Simulation summary

Compound; Symmetry; System; Method; Remark; Result
Ti2Ni2Ga; P4/mbm; -; PBEsol; -; "elastic constant C33 241.4 GPa; elastic constant C44 82.14 GPa; Poisson's ratio (Hill average) 0.307; longitudinal speed of sound in a polycrystal 6.132 km/s; transverse speed of sound in a polycrystal 3.239 km/s; elastic Debye temperature 453.3 K"
HfPtGe; P31m, No. 157; V_Hf^0 center, 27-atom host supercell; r²SCAN; -; density of states within about 0.4 eV of the Fermi level 0.383 states/eV per atom
NaAg3S2; Fd-3m; -; HSE06; -; formation energy -0.44 eV/atom
Rb2AuCuTe2; C2/m; (100) surface, 8.0 Å film; PBEsol; -; electron affinity 2.23 eV
monoclinic NbTe2; C2/m; -; r2SCAN+D3(BJ)-ATM; -; density of states within about 0.4 eV of the Fermi level 0.429 states/eV per atom
(0001)-oriented Co2Pt3Ni surface; P-3m1, No. 164; thickness t = 6.4 Å; PBEsol; -; largest spin moment on one atom 2.030 μB
Mn2CoAl; F-43m, No. 216; Rh_Co center, 1 in every 8 substituted; PBEsol; doubtful; "net spin moment of the cell 16 μB; largest spin moment on one atom 2.498 μB"
Sc2CS; R-3m, No. 166; V_S^0 center, pure-element reservoirs, 28-atom supercell; LDA; doubtful: it includes the strain energy of another functional's geometry; formation energy 4.58 eV